DFT results

BiN2OSb (Cc) / GGA-PBEsol / volume per atom 15.9 Å³/atom
TaMo7 (C2/m) / EAM (force field) / bulk modulus B_0 258 GPa